Crystal, System, Functional, Remark, 2D stress along the armchair axis (positive if tensile) [N/m], 2D stress along the zigzag axis (positive if tensile) [N/m]
monolayer SnS in the SnS-type structure, "biaxial strain of +2%, optimized from a polar starting geometry", GGA-PBEsol, not checked against measurements, 0.84, 1.22
monolayer GeS (SnS type), "zigzag strain: +2%, armchair axis: fixed, ions relaxed, initial structure: polar", r2SCAN+rVV10, not checked against measurements, 0.36, 1.00